First-principles data

a Si dangling bond (backed by three O) with added H near the interface of SiO2 on Si(001) (model 4) (3.3 Å into the amorphous SiO2 from interface 1) was studied in HSE (remark: one site in one model; a lower structure may be missing; this method missed its lab check), where its binding energy (positive if bound) relative to interstitial H 4.5 Å into the amorphous SiO2 (Fermi level at the CBM of Si) equals 3.50 eV.